Calculated properties

Mg$_{2}$TiPd$_{9}$ [P4/mmm]; r²SCAN; small-sphere absorption in water over the 400–700 nm range: 13 μm²/μm³; small-sphere absorption in water over the 700–1350 nm range: 4.3 μm²/μm³
ordered In$_{0.5}$Ga$_{0.5}$ [C2/m]; r²SCAN; small-sphere absorption in water over the 400–700 nm range: 5.5 μm²/μm³; small-sphere absorption in water over the 700–1350 nm range: 1.7 μm²/μm³
WMnFe4 [F-43m]; r²SCAN; small-sphere absorption in water over the 400–700 nm range: 10 μm²/μm³; small-sphere absorption in water over the 700–1350 nm range: 3.5 μm²/μm³
Pt$_{7}$In$_{3}$ [C2/m]; r²SCAN; small-sphere absorption in water over the 400–700 nm range: 15 μm²/μm³; small-sphere absorption in water over the 700–1350 nm range: 4.0 μm²/μm³
Rh$_{4}$PdIn$_{5}$ [P4/mmm]; r²SCAN; small-sphere absorption in water over the 400–700 nm range: 21 μm²/μm³; small-sphere absorption in water over the 700–1350 nm range: 7.6 μm²/μm³
Sc$_{6}$Ge$_{2}$TeS$_{3}$ [C2/m]; r²SCAN; small-sphere absorption in water over the 400–700 nm range: 18 μm²/μm³; small-sphere absorption in water over the 700–1350 nm range: 8.0 μm²/μm³
V$_{11}$Rh [Immm]; r²SCAN; small-sphere absorption in water over the 400–700 nm range: 11 μm²/μm³; small-sphere absorption in water over the 700–1350 nm range: 4.2 μm²/μm³
Ti4ZnC2S [P-6m2]; r²SCAN; small-sphere absorption in water over the 400–700 nm range: 15 μm²/μm³; small-sphere absorption in water over the 700–1350 nm range: 6.5 μm²/μm³
Cu$_{5}$Al$_{2}$Si [I4/mmm]; r²SCAN; small-sphere absorption in water over the 400–700 nm range: 17 μm²/μm³; small-sphere absorption in water over the 700–1350 nm range: 3.1 μm²/μm³
BaIr$_{2}$Sb$_{2}$ [P2$_{1}$/m]; r²SCAN; small-sphere absorption in water over the 400–700 nm range: 24 μm²/μm³; small-sphere absorption in water over the 700–1350 nm range: 6.1 μm²/μm³
ZrTi$_{2}$AgC [P4/mmm]; r²SCAN; small-sphere absorption in water over the 400–700 nm range: 15 μm²/μm³; small-sphere absorption in water over the 700–1350 nm range: 4.9 μm²/μm³
hexagonal Ti$_{5}$Si$_{3}$; r²SCAN; small-sphere absorption in water over the 400–700 nm range: 16 μm²/μm³; small-sphere absorption in water over the 700–1350 nm range: 4.1 μm²/μm³
HfNiIr [Cmcm]; r²SCAN; small-sphere absorption in water over the 400–700 nm range: 11 μm²/μm³; small-sphere absorption in water over the 700–1350 nm range: 4.2 μm²/μm³
Sr2Cu4ZnSi3 [P-4m2]; r²SCAN; small-sphere absorption in water over the 400–700 nm range: 28 μm²/μm³; small-sphere absorption in water over the 700–1350 nm range: 5.8 μm²/μm³
Mg3RuIr2Sn3 [P-62m]; r²SCAN; small-sphere absorption in water over the 400–700 nm range: 21 μm²/μm³; small-sphere absorption in water over the 700–1350 nm range: 5.5 μm²/μm³
Zr$_{2}$Pt$_{9}$Cu [P4/mmm]; r²SCAN; small-sphere absorption in water over the 400–700 nm range: 9.9 μm²/μm³; small-sphere absorption in water over the 700–1350 nm range: 3.5 μm²/μm³
RuIrZn$_{6}$ [Pmm2]; r²SCAN; small-sphere absorption in water over the 400–700 nm range: 15 μm²/μm³; small-sphere absorption in water over the 700–1350 nm range: 4.5 μm²/μm³
SrAg5Ga2 [Immm]; r²SCAN; small-sphere absorption in water over the 400–700 nm range: 31 μm²/μm³; small-sphere absorption in water over the 700–1350 nm range: 3.6 μm²/μm³
Ti$_{3}$ZnIn$_{2}$ [P4/mmm]; r²SCAN; small-sphere absorption in water over the 400–700 nm range: 17 μm²/μm³; small-sphere absorption in water over the 700–1350 nm range: 5.7 μm²/μm³
Nb6BiSb [Pm-3]; r²SCAN; small-sphere absorption in water over the 400–700 nm range: 9.9 μm²/μm³; small-sphere absorption in water over the 700–1350 nm range: 3.6 μm²/μm³
Sc$_{2}$Cu$_{3}$ [Fdd2]; r²SCAN; small-sphere absorption in water over the 400–700 nm range: 25 μm²/μm³; small-sphere absorption in water over the 700–1350 nm range: 4.2 μm²/μm³
SrMgCu$_{2}$Ge$_{2}$ [P$\bar{3}$m1]; r²SCAN; small-sphere absorption in water over the 400–700 nm range: 16 μm²/μm³; small-sphere absorption in water over the 700–1350 nm range: 10 μm²/μm³
LaNiSi [P2$_{1}$/c]; r²SCAN; small-sphere absorption in water over the 400–700 nm range: 17 μm²/μm³; small-sphere absorption in water over the 700–1350 nm range: 5.9 μm²/μm³
Y$_{2}$Al$_{3}$Sn$_{4}$ [Cmce]; r²SCAN; small-sphere absorption in water over the 400–700 nm range: 9.4 μm²/μm³; small-sphere absorption in water over the 700–1350 nm range: 2.9 μm²/μm³